Relaxed structures from a DFT study of Li on In's site in InAl3As4 (P-43m)

They can include metastable forms and reference structures, such as a clean host or a free molecule. Learned potentials proposed many of the starting structures, and made any amorphous part.

A periodic cell (Al18As24In5Li, charge -2), relaxed in r2SCAN:
48
Lattice="-5.7807 -5.7807 5.7807 -5.7807 5.7807 5.7807 -5.7807 0 -11.5614" pbc="T T T"
Al -8.621 -0.057 -8.719
As -7.291 1.509 -7.302
In -5.785 0.006 -5.803
Al -8.719 2.923 -5.844
Al -8.721 -2.934 -5.742
As -10.142 -4.354 -4.362
As -12.971 4.355 -4.367
As -7.287 -1.502 -4.283
As -10.063 1.514 -4.282
Al -11.525 -2.934 -2.945
Al -5.777 -2.874 -2.88
Al -8.678 0.009 -2.9
Al -11.62 2.922 -2.933
Al -2.837 0.056 -2.847
As -7.287 -4.277 -1.504
As -10.064 -1.503 -1.515
As -4.248 -1.505 -1.505
As -13.085 1.508 -1.512
As -7.278 1.506 -1.502
As -10.057 4.275 -1.524
Al -8.67 -2.875 -0.002
In -11.584 0.003 -0.014
In -5.752 0.002 0.004
Al -8.67 2.91 -0.002
As -10.054 -4.277 1.5
As -13.089 -1.501 1.495
As -7.274 -1.499 1.507
As -10.062 1.507 1.499
As -4.254 1.508 1.507
As -7.282 4.277 1.517
Al -14.502 0.055 2.841
Al -11.566 -2.874 2.874
Al -5.815 -2.935 2.937
Al -8.662 0.01 2.895
Al -5.72 2.923 2.927
As -10.051 -1.507 4.275
As -4.265 -1.511 4.266
As -7.278 1.516 4.277
As -7.196 -4.354 4.356
As -4.369 4.356 4.362
Al -8.617 -2.934 5.737
Li -5.779 -5.772 5.779
In -11.552 0.004 5.792
In -5.778 -0.016 5.775
Al -8.621 2.923 5.839
As -7.292 -1.507 7.288
As -10.049 1.507 7.295
Al -8.719 -0.056 8.713

A periodic cell (Al18As24In5Li, atomic moments summing to 1 μB), relaxed in r2SCAN with forces of up to 0.13 eV/Å left:
48
Lattice="-5.7807 -5.7807 5.7807 -5.7807 5.7807 5.7807 -5.7807 0 -11.5614" pbc="T T T"
As -7.314 1.494 -7.278
Al -8.685 -2.924 -5.824
In -5.793 -0.021 -5.796
Al -8.714 2.927 -5.819
As -10.063 -4.303 -4.293
As -7.313 -1.529 -4.294
As -10.064 1.517 -4.294
Al -11.604 -2.933 -2.919
Al -8.69 -0.005 -2.915
Al -2.9 -0.043 -2.889
Al -11.587 2.93 -2.947
Al -5.79 2.876 -2.893
As -13.065 1.5 -1.552
As -7.305 -4.291 -1.523
As -10.066 -1.536 -1.54
As -4.296 -1.532 -1.508
As -15.882 -1.406 -1.45
As -7.291 1.478 -1.504
As -10.066 4.255 -1.512
Al -8.683 -2.904 -0.011
In -11.579 -0.013 -0.032
In -5.776 -0.014 0.012
Al -8.678 2.873 -0.006
As -10.062 -4.291 1.504
As -13.064 -1.526 1.488
As -7.295 -1.533 1.519
As -1.486 -1.415 1.452
As -10.067 1.48 1.49
As -4.298 1.504 1.533
As -7.29 4.261 1.496
Al -5.758 -2.929 2.9
Al -14.467 -0.043 2.868
Al -8.669 -0.002 2.899
Al -2.891 -0.025 2.875
Al -11.576 2.874 2.874
Al -5.764 2.939 2.936
As -7.322 -4.285 4.27
As -10.053 -1.524 4.272
As -4.289 -1.507 4.272
As -7.291 1.52 4.277
Al -8.684 -2.91 5.806
In -11.569 -0.014 5.773
In -5.789 0.007 5.772
Al -8.647 2.922 5.801
Li -5.799 5.74 5.752
As -7.289 -1.505 7.271
As -10.048 1.491 7.267
Al -8.692 -0.038 8.675

A periodic cell (Al18As24In5Li, charge -1, atomic moments summing to 0.5 μB), relaxed in r2SCAN with forces of up to 0.11 eV/Å left:
48
Lattice="-5.7807 -5.7807 5.7807 -5.7807 5.7807 5.7807 -5.7807 0 -11.5614" pbc="T T T"
As -7.307 1.517 -7.302
Al -8.704 -2.94 -5.767
In -5.794 0.002 -5.804
Al -8.689 2.929 -5.787
Li -11.563 5.768 -5.774
As -10.092 -4.381 -4.353
As -7.295 -1.512 -4.293
As -10.066 1.524 -4.283
Al -11.53 -2.956 -2.951
Al -5.78 -2.88 -2.892
Al -8.674 0.006 -2.91
Al -2.866 0.039 -2.881
Al -11.602 2.949 -2.936
As -7.27 -4.283 -1.504
As -10.051 -1.524 -1.536
As -4.26 -1.497 -1.518
As -13.05 1.519 -1.522
As -7.283 1.503 -1.51
As -10.053 4.282 -1.522
Al -8.66 -2.887 -0.007
In -11.561 -0.011 -0.029
In -5.765 0.003 0.003
Al -8.677 2.897 -0.012
As -1.44 -1.401 1.436
As -10.058 -4.279 1.486
As -13.058 -1.496 1.51
As -7.273 -1.507 1.509
As -10.057 1.498 1.496
As -4.263 1.522 1.52
As -7.296 4.287 1.49
Al -11.551 -2.89 2.879
Al -5.802 -2.94 2.921
Al -14.465 0.033 2.868
Al -8.66 0.004 2.893
Al -2.872 -0.043 2.866
Al -5.79 2.929 2.902
As -7.201 -4.386 4.312
As -10.028 -1.528 4.274
As -4.276 -1.522 4.272
As -7.289 1.525 4.284
Al -8.607 -2.956 5.742
In -11.529 -0.012 5.779
In -5.771 -0.001 5.764
Al -8.632 2.952 5.821
As -7.272 -1.523 7.269
As -10.042 1.519 7.271
Al -8.653 0.01 8.652
As -10.05 -1.447 10.044

A periodic cell (Al18As24In5Li, charge +1, atomic moments summing to 0.5 μB), relaxed in r2SCAN with forces of up to 0.18 eV/Å left:
48
Lattice="-5.7807 -5.7807 5.7807 -5.7807 5.7807 5.7807 -5.7807 0 -11.5614" pbc="T T T"
As -7.274 1.525 -7.289
Al -8.69 -2.916 -5.801
In -5.786 -0.02 -5.78
Al -8.663 2.916 -5.781
As -10.112 -4.341 -4.367
As -7.305 -1.526 -4.301
As -10.033 1.496 -4.309
Al -11.557 -2.92 -2.945
Al -8.662 -0.009 -2.911
Al -2.879 -0.011 -2.897
Al -11.48 2.87 -2.887
Al -5.783 2.884 -2.898
As -7.304 -4.272 -1.533
As -10.05 -1.526 -1.549
As -4.294 -1.504 -1.538
As -13.057 1.514 -1.53
As -7.291 1.499 -1.513
As -10.037 4.288 -1.508
Al -8.679 -2.897 -0.015
In -11.546 -0.019 -0.03
In -5.793 -0.012 -0.01
Al -8.667 2.885 -0.012
As -10.057 -4.276 1.5
As -13.058 -1.494 1.497
As -7.288 -1.525 1.5
As -10.059 1.504 1.485
As -4.285 1.526 1.495
As -7.289 4.284 1.488
As -1.63 -1.613 1.611
Al -14.473 0.005 2.846
Al -5.764 -2.904 2.885
Al -8.677 -0.012 2.867
Al -2.927 0.06 2.918
Al -11.58 2.881 2.865
Al -5.804 2.915 2.877
As -7.281 1.493 4.241
As -7.256 -4.301 4.282
As -10.043 -1.518 4.259
As -4.278 -1.51 4.268
In -11.57 -0.011 5.738
Al -8.698 2.864 5.694
Al -8.652 -2.901 5.774
In -5.785 0.003 5.766
Li -5.87 5.584 5.81
As -7.282 -1.509 7.271
As -10.061 1.5 7.256
Al -8.659 0.015 8.643
As -10.038 -1.486 10.027

A periodic cell (Al18As24In5Li, charge +1, atomic moments summing to 1.5 μB), relaxed in r2SCAN with forces of up to 0.13 eV/Å left:
48
Lattice="-5.7807 -5.7807 5.7807 -5.7807 5.7807 5.7807 -5.7807 0 -11.5614" pbc="T T T"
As -7.293 1.511 -7.28
Al -8.696 -2.911 -5.798
In -5.787 -0.013 -5.775
Al -8.678 2.897 -5.758
As -10.109 -4.331 -4.341
As -7.309 -1.521 -4.29
As -10.053 1.491 -4.282
Al -11.58 -2.92 -2.929
Al -8.67 -0.013 -2.898
Al -2.889 -0.014 -2.885
Al -11.518 2.894 -2.897
Al -5.786 2.881 -2.894
As -7.305 -4.276 -1.53
As -10.058 -1.532 -1.539
As -4.298 -1.505 -1.518
As -13.067 1.52 -1.527
As -7.291 1.498 -1.504
As -10.052 4.286 -1.505
Al -8.678 -2.899 -0.012
In -11.557 -0.017 -0.029
In -5.794 -0.008 0.006
Al -8.677 2.885 -0.01
As -10.056 -4.275 1.505
As -13.058 -1.5 1.497
As -7.297 -1.524 1.512
As -1.557 -1.545 1.542
As -10.065 1.501 1.488
As -4.292 1.523 1.522
As -7.3 4.287 1.486
Al -5.775 -2.907 2.901
Al -14.475 -0.009 2.856
Al -8.687 -0.013 2.879
Al -2.91 0.021 2.903
Al -11.579 2.882 2.871
Al -5.834 2.907 2.894
As -7.276 -4.299 4.297
As -10.053 -1.523 4.266
As -4.285 -1.508 4.272
As -7.302 1.49 4.266
In -11.571 -0.01 5.749
Al -8.685 2.887 5.736
Al -8.669 -2.899 5.79
In -5.791 0.003 5.775
Li -5.836 5.681 5.762
As -7.296 -1.503 7.282
As -10.069 1.507 7.268
Al -8.674 0.02 8.657
As -10.046 -1.511 10.039

A periodic cell (Al18As24In5Li, charge +1, atomic moments summing to 0.5 μB), relaxed in r2SCAN:
48
Lattice="-5.7807 -5.7807 5.7807 -5.7807 5.7807 5.7807 -5.7807 0 -11.5614" pbc="T T T"
Al -8.488 0.017 -8.686
As -9.967 -1.423 -7.365
As -7.107 1.503 -7.296
In -11.433 0.107 -5.894
Al -8.58 2.817 -5.863
Al -8.662 -2.85 -5.832
In -5.664 0.013 -5.752
As -10.117 -4.279 -4.468
As -12.899 -1.394 -4.383
As -7.281 -1.437 -4.313
As -10.03 1.594 -4.31
Al -11.487 -2.865 -2.983
Al -11.637 2.975 -2.992
Al -5.815 -2.801 -2.883
Al -8.662 0.062 -2.926
Al -2.871 0.122 -2.815
As -7.33 -4.231 -1.559
As -13.097 1.524 -1.584
As -10.085 4.306 -1.586
As -10.027 -1.451 -1.547
As -4.272 -1.402 -1.45
As -7.297 1.608 -1.508
In -11.564 0.062 -0.073
Al -8.652 -2.815 -0.024
In -5.877 0.062 0
Al -8.755 2.958 -0.045
As -1.392 -1.343 1.325
As -13.084 -1.443 1.408
As -7.423 4.416 1.422
As -10.022 -4.175 1.531
As -10.099 1.575 1.491
As -7.292 -1.44 1.57
As -4.101 1.9 1.846
Al -11.592 -2.811 2.842
Al -14.518 0.047 2.779
Al -5.759 -2.842 2.942
Al -8.756 0.047 2.894
Al -6.2 2.947 2.871
As -4.094 3.842 3.752
As -10.08 -1.487 4.274
As -7.425 1.511 4.343
As -7.175 -4.252 4.381
Li -5.624 5.557 5.538
In -11.579 0.059 5.732
Al -8.565 -2.762 5.767
Al -8.689 2.993 5.88
As -10.105 1.542 7.28
Al -8.607 0.012 8.496

A periodic cell (Al36As48In11Li, charge -2), relaxed in r2SCAN:
96
Lattice="5.7807 11.5614 5.7807 5.7807 5.7807 -11.5614 -5.7807 11.5614 -5.7807" pbc="T T T"
As 1.499 15.837 -13.086
Al 2.879 14.457 -11.574
In -0.001 17.35 -11.587
Al 2.895 20.237 -11.569
As 4.281 10.038 -10.061
As 1.51 13.065 -10.053
As -1.5 15.838 -10.069
As 4.283 15.832 -10.064
As 1.512 18.848 -10.057
As 4.278 21.624 -10.059
Al 5.833 8.618 -8.724
Al 2.898 11.54 -8.68
Al -0.013 14.438 -8.667
Al 5.798 14.459 -8.662
Al 2.893 17.33 -8.674
Al 0.001 20.227 -8.67
Al 5.793 20.237 -8.677
Al 2.886 23.119 -8.662
Al 5.725 26.059 -8.721
As 4.268 7.288 -7.315
As 1.494 10.056 -7.281
As 7.28 10.051 -7.293
As -1.534 13.069 -7.293
As 4.272 13.068 -7.296
As 1.498 15.833 -7.285
As 7.304 15.837 -7.279
As 4.276 18.848 -7.3
As 1.501 21.609 -7.275
As 7.295 21.611 -7.28
As 4.271 24.635 -7.293
Al 2.895 8.657 -5.793
In -0.025 11.569 -5.782
In 5.792 11.566 -5.783
Al 2.891 14.447 -5.78
In -0.003 17.347 -5.77
In 5.802 17.348 -5.783
Al 2.9 20.223 -5.772
Al 8.725 20.178 -5.831
In 5.777 23.121 -5.79
Al -2.944 14.398 -5.728
Al 8.722 14.5 -5.724
As -4.364 12.983 -4.363
As 10.14 15.919 -4.359
As 1.508 7.285 -4.271
As -1.524 10.057 -4.283
As 4.277 10.053 -4.284
As 1.504 13.067 -4.269
As 7.294 13.069 -4.274
As -1.512 15.832 -4.283
As 4.288 15.829 -4.282
As 1.506 18.85 -4.268
As 7.314 18.841 -4.275
As 4.279 21.618 -4.274
Al 2.881 5.759 -2.884
Al -0.013 8.677 -2.901
Al 2.887 11.55 -2.888
Al -2.948 11.606 -2.948
Al 5.79 14.443 -2.881
Al -0.009 14.457 -2.886
Al -2.873 17.34 -2.874
Al 2.9 17.338 -2.896
Al 8.72 17.276 -2.938
Al 5.788 20.213 -2.906
Al 0.056 20.28 -2.84
Al 2.842 23.057 -2.842
As 1.502 4.257 -1.5
As -1.514 7.283 -1.514
As 4.265 7.287 -1.51
As 1.498 10.051 -1.498
As -1.522 13.063 -1.522
As 4.262 13.068 -1.505
As 1.504 15.842 -1.504
As 7.289 15.837 -1.502
As -1.508 18.875 -1.508
As 4.269 18.854 -1.51
As 1.422 21.699 -1.423
Al 2.84 20.278 -0.056
In -0.001 5.769 -0.002
Al 2.899 8.678 0.018
In -0.002 11.583 -0.002
In 5.779 11.568 0.019
Al 8.656 14.432 0.008
Al 2.885 14.456 0.012
In 5.772 17.341 -0.005
In -0.002 17.369 -0.003
Li 0 23.114 0
As 1.511 7.279 1.511
As 4.283 10.058 1.522
As 1.519 13.056 1.519
As 7.287 13.06 1.533
As 4.282 15.831 1.513
As 1.503 18.87 1.502
Al 2.949 11.605 2.949
Al 5.731 14.399 2.943
Al 2.873 17.339 2.873
As 4.363 12.984 4.362

A periodic cell (Al36As48In11Li, atomic moments summing to 1.1 μB), relaxed in r2SCAN:
96
Lattice="5.7807 11.5614 5.7807 5.7807 5.7807 -11.5614 -5.7807 11.5614 -5.7807" pbc="T T T"
Al -0.006 14.48 -14.466
As 1.507 15.84 -13.06
In -0.003 11.58 -11.564
Al 2.892 14.459 -11.558
In -0.004 17.354 -11.571
Al 2.885 20.236 -11.565
In 5.775 23.152 -11.563
As 4.27 10.051 -10.074
As 1.507 13.076 -10.05
As 7.288 13.077 -10.052
As -1.504 15.846 -10.055
As 4.281 15.846 -10.056
As 1.504 18.852 -10.053
As 4.272 21.631 -10.065
As 7.295 18.862 -10.042
Al 5.776 8.642 -8.714
Al 0.002 8.685 -8.678
Al 2.894 11.555 -8.681
Al 8.665 11.56 -8.675
Al -0.002 14.46 -8.666
Al 5.788 14.467 -8.666
Al 2.89 17.346 -8.667
Al 5.778 20.247 -8.675
Al 2.887 23.13 -8.673
Al -2.924 11.566 -8.642
Al 8.713 17.41 -8.623
As 4.267 7.297 -7.294
As 7.276 10.044 -7.303
As 1.505 10.065 -7.284
As -1.512 13.079 -7.289
As 4.269 13.077 -7.297
As 1.504 15.846 -7.277
As 7.295 15.857 -7.292
As 4.268 18.862 -7.287
As 1.493 21.633 -7.281
As 7.285 21.62 -7.283
As 4.263 24.642 -7.285
As 10.148 18.758 -7.183
Al 2.881 2.904 -5.774
In -0.003 5.793 -5.775
Al -2.903 8.7 -5.792
Al 2.89 8.678 -5.783
In -0.007 11.575 -5.78
In 5.78 11.572 -5.795
Al -2.929 14.424 -5.775
Al 2.889 14.457 -5.775
Al 8.695 14.496 -5.778
In -0.009 17.358 -5.774
In 5.79 17.361 -5.783
Al 2.882 20.247 -5.78
Al 8.711 20.2 -5.84
As 1.512 7.292 -4.268
As -1.497 10.058 -4.273
As 4.281 10.063 -4.278
As -4.297 13.012 -4.297
As 1.509 13.072 -4.271
As 7.291 13.081 -4.283
As -1.517 15.829 -4.28
As 4.277 15.851 -4.285
As 10.096 15.873 -4.294
As 1.5 18.865 -4.261
As 7.295 18.87 -4.285
As 4.259 21.631 -4.27
Al 2.882 5.772 -2.881
Al 0.004 8.678 -2.887
Al 5.783 8.676 -2.889
Al -2.899 11.571 -2.901
Al 2.894 11.564 -2.887
Al -0.002 14.458 -2.89
Al 5.775 14.462 -2.896
Al 2.889 17.35 -2.888
Al 8.688 17.352 -2.92
Al 0.007 20.282 -2.855
As 1.49 4.269 -1.503
As -1.509 7.295 -1.508
As 4.266 7.296 -1.506
As 1.508 10.063 -1.497
As -1.504 13.076 -1.504
As 4.272 13.078 -1.505
As 7.285 15.845 -1.517
As 1.499 15.852 -1.501
As -1.517 18.861 -1.516
As 4.279 18.857 -1.511
As 1.478 21.663 -1.443
In 0 5.788 0.001
Al 2.897 8.687 0.014
In 0.009 11.579 0.009
In 5.777 11.579 0.017
Al 2.886 14.464 0.005
Li -0.004 23.109 -0.007
As 4.269 10.077 1.524
As 7.275 13.087 1.523
As 4.281 15.833 1.513
As 1.512 18.861 1.51
Al 5.726 14.415 2.941
Al 2.886 17.345 2.887

A periodic cell (Al36As48In11Li, charge -1, atomic moments summing to 0.5 μB), relaxed in r2SCAN:
96
Lattice="5.7807 11.5614 5.7807 5.7807 5.7807 -11.5614 -5.7807 11.5614 -5.7807" pbc="T T T"
As 1.514 15.827 -13.092
As 4.265 24.626 -13.075
Al 2.893 14.451 -11.577
In 0.013 17.338 -11.589
Al 2.902 20.228 -11.573
As 4.293 10.027 -10.072
As 1.524 13.056 -10.059
As -1.49 15.829 -10.072
As 4.288 15.828 -10.066
As 1.52 18.839 -10.062
As 4.286 21.617 -10.068
Al 5.841 8.604 -8.744
Al 2.91 11.531 -8.686
Al 0.005 14.437 -8.675
Al 5.8 14.45 -8.672
Al 2.902 17.329 -8.676
Al 0.009 20.219 -8.679
Al 5.797 20.234 -8.681
Al 2.894 23.113 -8.677
Al 5.749 26.036 -8.711
Al -2.92 11.568 -8.64
As 4.291 7.278 -7.323
As 1.51 10.046 -7.288
As 7.285 10.028 -7.306
As -1.509 13.078 -7.284
As 4.283 13.058 -7.301
As 1.513 15.828 -7.289
As 7.31 15.827 -7.291
As 4.281 18.85 -7.296
As 1.506 21.608 -7.287
As 7.302 21.597 -7.278
As 4.275 24.623 -7.295
Al 2.906 8.643 -5.8
In 5.796 11.547 -5.797
In -0.008 11.557 -5.787
Al 2.9 14.438 -5.785
In 0.002 17.339 -5.78
In 5.805 17.339 -5.795
Li 11.55 17.333 -5.768
Al 2.898 20.232 -5.779
Al 8.741 20.172 -5.837
In 5.787 23.123 -5.791
Al 2.888 26.001 -5.786
Al -2.929 14.407 -5.731
Al 8.708 14.472 -5.746
As -4.329 12.962 -4.378
As 10.142 15.864 -4.367
As 1.518 7.273 -4.278
As -1.502 10.049 -4.276
As 4.284 10.038 -4.292
As 1.515 13.058 -4.276
As 7.289 13.056 -4.283
As -1.498 15.828 -4.286
As 4.289 15.832 -4.289
As 1.51 18.85 -4.275
As 7.314 18.839 -4.294
As 4.272 21.623 -4.263
Al 8.734 17.3 -2.957
Al 2.892 5.751 -2.889
Al 0.005 8.663 -2.899
Al 2.9 11.543 -2.897
Al -2.925 11.597 -2.94
Al 0.001 14.446 -2.893
Al 5.79 14.442 -2.894
Al -2.881 17.321 -2.889
Al 2.897 17.333 -2.896
Al 0.003 20.248 -2.868
Al 5.797 20.219 -2.907
As 1.513 4.25 -1.507
As -1.504 7.276 -1.517
As 4.274 7.28 -1.515
As 1.511 10.045 -1.508
As -1.507 13.058 -1.52
As 4.271 13.065 -1.512
As 1.509 15.834 -1.51
As 7.309 15.836 -1.533
As 4.282 18.845 -1.516
As 1.487 21.621 -1.479
In 0.008 5.761 -0.01
Al 2.899 8.665 0.005
In 0.009 11.569 -0.007
In 5.784 11.559 0.005
Al 2.891 14.45 0.005
In 5.79 17.335 -0.013
In 0.006 17.357 -0.01
Al 2.876 20.242 -0.005
As 1.515 7.271 1.503
As 4.277 10.055 1.506
As 1.52 13.056 1.511
As 7.279 13.074 1.511
As 4.292 15.825 1.502
As 1.512 18.843 1.51
Al 2.942 11.6 2.933
Al 5.737 14.405 2.939
Al 2.891 17.326 2.88
As 4.375 12.963 4.341

A periodic cell (Al36As48In11Li, charge +1, atomic moments summing to 0.5 μB), relaxed in r2SCAN with forces of up to 0.11 eV/Å left:
96
Lattice="5.7807 11.5614 5.7807 5.7807 5.7807 -11.5614 -5.7807 11.5614 -5.7807" pbc="T T T"
Al -0.005 14.465 -14.453
As 1.506 15.832 -13.062
In 0.008 11.568 -11.559
Al 2.894 14.46 -11.557
In 0.002 17.357 -11.573
Al 2.889 20.235 -11.573
Li 5.78 28.882 -11.548
As 4.279 10.055 -10.075
As 1.512 13.07 -10.052
As -1.5 15.845 -10.057
As 4.284 15.846 -10.058
As 1.509 18.851 -10.056
As 4.278 21.625 -10.067
As 7.289 24.635 -10.049
Al 2.918 5.795 -8.706
Al 5.779 8.646 -8.718
Al 0.006 8.683 -8.675
Al 2.899 11.56 -8.679
Al 0 14.459 -8.671
Al 5.792 14.471 -8.671
Al 2.894 17.349 -8.668
Al 0.007 20.238 -8.676
Al 5.787 20.244 -8.677
Al 2.892 23.124 -8.676
Al -2.926 11.574 -8.642
As 4.271 7.294 -7.295
As 7.279 10.044 -7.305
As 1.509 10.063 -7.287
As -1.508 13.074 -7.295
As 4.278 13.078 -7.298
As 1.508 15.839 -7.283
As 7.305 15.852 -7.292
As 4.277 18.86 -7.289
As 1.494 21.624 -7.279
As 7.297 21.608 -7.281
As 4.263 24.623 -7.274
Al 2.888 2.906 -5.775
In -0.001 5.797 -5.774
Al -2.899 8.693 -5.788
Al 2.895 8.681 -5.786
In -0.005 11.574 -5.783
In 5.782 11.569 -5.8
Al -2.931 14.424 -5.793
Al 2.893 14.456 -5.779
Al 8.695 14.487 -5.779
In -0.015 17.349 -5.785
In 5.797 17.362 -5.786
Al 2.885 20.242 -5.782
Al 8.727 20.203 -5.831
As 1.513 7.295 -4.275
As -1.497 10.054 -4.278
As 4.283 10.06 -4.278
As -4.297 13.02 -4.301
As 1.512 13.071 -4.277
As 7.29 13.071 -4.281
As -1.522 15.819 -4.287
As 4.284 15.848 -4.291
As 10.095 15.843 -4.282
As 1.498 18.848 -4.27
As 7.304 18.865 -4.288
As 4.257 21.622 -4.265
Al -2.888 5.788 -2.888
Al 2.886 5.783 -2.888
Al 0.007 8.683 -2.889
Al -2.905 11.567 -2.91
Al 2.898 11.57 -2.892
Al -0.003 14.452 -2.897
Al 5.78 14.467 -2.9
Al 2.89 17.344 -2.891
Al 0.007 20.271 -2.869
As 1.494 4.273 -1.511
As -1.503 7.299 -1.509
As 4.269 7.297 -1.508
As 1.51 10.069 -1.503
As -1.504 13.07 -1.509
As 4.276 13.081 -1.508
As 1.497 15.843 -1.505
As 7.292 15.844 -1.519
As 4.28 18.848 -1.514
As -1.514 18.855 -1.514
As 1.482 21.637 -1.458
In 0.005 5.795 -0.003
Al 2.896 8.692 0.003
In 0.009 11.581 0.006
In 5.782 11.584 0.008
Al 2.89 14.466 0.003
In -0.001 17.369 -0.005
As 1.513 7.299 1.504
As 4.275 10.07 1.515
As 1.525 13.077 1.517
As 7.274 13.084 1.522
As 4.284 15.829 1.515
Al 2.886 5.78 2.878
Al 2.944 11.623 2.934
Al 5.733 14.422 2.941
As 4.377 12.975 4.375

A periodic cell (Al18As24In5Li, charge +1, net moment 1 μB), relaxed in HSE06:
48
Lattice="-5.7807 -5.7807 5.7807 -5.7807 5.7807 5.7807 -5.7807 0 -11.5614" pbc="T T T"
As -7.281 1.524 -7.287
Al -8.686 -2.914 -5.802
In -5.783 -0.011 -5.783
Al -8.665 2.915 -5.767
As -10.117 -4.343 -4.38
As -7.302 -1.52 -4.299
As -10.045 1.5 -4.297
Al -11.565 -2.924 -2.949
Al -8.666 -0.009 -2.909
Al -2.876 -0.022 -2.897
Al -11.498 2.882 -2.887
Al -5.774 2.875 -2.898
As -7.303 -4.284 -1.544
As -10.054 -1.534 -1.548
As -4.297 -1.504 -1.532
As -13.06 1.516 -1.532
As -7.283 1.492 -1.514
As -10.041 4.293 -1.513
Al -8.67 -2.902 -0.023
In -11.553 -0.02 -0.036
In -5.786 -0.009 0.001
Al -8.674 2.878 -0.019
As -10.043 -4.279 1.498
As -13.044 -1.504 1.499
As -7.291 -1.528 1.504
As -10.06 1.492 1.479
As -4.288 1.527 1.513
As -7.293 4.283 1.468
As -1.623 -1.598 1.603
Al -14.474 -0.004 2.83
Al -5.756 -2.901 2.881
Al -8.672 -0.007 2.871
Al -2.924 0.047 2.921
Al -11.575 2.876 2.858
Al -5.818 2.925 2.883
As -7.259 -4.291 4.278
As -10.035 -1.526 4.257
As -4.281 -1.51 4.273
As -7.283 1.498 4.255
In -11.566 -0.014 5.735
Al -8.696 2.874 5.711
Al -8.656 -2.899 5.789
In -5.786 0.005 5.772
Li -5.868 5.593 5.801
As -7.284 -1.504 7.274
As -10.062 1.501 7.252
Al -8.658 0.025 8.639
As -10.028 -1.483 10.026

A periodic cell (Al18As24In5Li, net moment 2 μB), relaxed in HSE06:
48
Lattice="-5.7807 -5.7807 5.7807 -5.7807 5.7807 5.7807 -5.7807 0 -11.5614" pbc="T T T"
As -7.334 1.484 -7.279
Al -8.658 -2.909 -5.854
In -5.795 -0.013 -5.805
Al -8.737 2.931 -5.832
As -7.305 -1.532 -4.295
As -10.073 1.517 -4.295
As -9.994 -4.238 -4.219
Al -11.61 2.937 -2.967
Al -11.634 -2.918 -2.888
Al -2.921 -0.077 -2.91
Al -8.697 -0.008 -2.923
Al -5.792 2.865 -2.893
As -13.058 1.49 -1.562
As -7.299 -4.302 -1.52
As -10.068 -1.538 -1.531
As -4.3 -1.546 -1.496
As -7.297 1.468 -1.511
As -10.079 4.24 -1.51
Al -8.682 -2.917 -0.009
In -11.581 -0.01 -0.026
In -5.778 -0.013 0.008
Al -8.68 2.862 -0.008
As -1.442 -1.378 1.411
As -10.065 -4.302 1.501
As -13.063 -1.541 1.479
As -7.295 -1.539 1.514
As -10.063 1.469 1.496
As -4.304 1.491 1.545
As -7.283 4.244 1.493
Al -5.728 -2.918 2.873
Al -14.444 -0.076 2.893
Al -2.876 -0.05 2.854
Al -8.664 -0.007 2.906
Al -11.574 2.864 2.875
Al -5.753 2.938 2.948
As -7.376 -4.237 4.204
As -10.06 -1.531 4.275
As -4.289 -1.504 4.271
As -7.291 1.519 4.279
Li -5.786 -5.751 5.756
Al -8.707 -2.907 5.834
In -11.566 -0.013 5.784
In -5.792 0.005 5.772
Al -8.625 2.931 5.818
As -7.293 -1.506 7.273
As -10.032 1.483 7.263
Al -8.705 -0.051 8.688
As -10.136 -1.384 10.132

A periodic cell (Al18As24In5Li, charge -1, net moment 1 μB), relaxed in HSE06 with forces of up to 0.14 eV/Å left:
48
Lattice="-5.7807 -5.7807 5.7807 -5.7807 5.7807 5.7807 -5.7807 0 -11.5614" pbc="T T T"
As -7.299 1.511 -7.322
In -5.781 0.015 -5.797
Al -8.708 -2.922 -5.742
Al -8.644 2.87 -5.727
As -10.11 -4.389 -4.397
As -7.282 -1.494 -4.291
As -10.078 1.51 -4.255
Al -11.515 -2.957 -2.969
Al -5.777 -2.866 -2.884
Al -8.668 0 -2.896
Al -14.417 0.057 -2.919
Al -2.858 0.07 -2.859
Al -11.622 2.945 -2.925
As -15.753 -1.57 -1.58
As -7.271 -4.276 -1.506
As -10.059 -1.524 -1.532
As -4.252 -1.485 -1.507
As -13.054 1.528 -1.491
As -7.284 1.519 -1.51
As -10.059 4.294 -1.535
Al -8.656 -2.877 -0.009
In -11.554 -0.011 -0.021
In -5.771 0.014 0
Al -8.688 2.906 -0.016
As -10.05 -4.265 1.486
As -13.057 -1.484 1.525
As -7.275 -1.493 1.504
As -10.062 1.51 1.499
As -4.252 1.526 1.517
As -7.316 4.3 1.491
Al -2.855 -0.066 2.844
Al -11.547 -2.887 2.881
Al -5.829 -2.922 2.932
Al -8.671 0.003 2.886
Al -14.482 0.061 2.854
Al -5.851 2.882 2.871
As -7.175 -4.379 4.334
As -10.037 -1.519 4.276
As -4.268 -1.522 4.267
As -7.313 1.51 4.302
Al -8.603 -2.948 5.723
In -11.541 -0.006 5.776
In -5.765 -0.008 5.764
Al -8.646 2.946 5.842
Li -5.785 5.73 5.756
As -7.196 4.351 7.193
As -7.28 -1.52 7.275
As -10.072 1.525 7.283
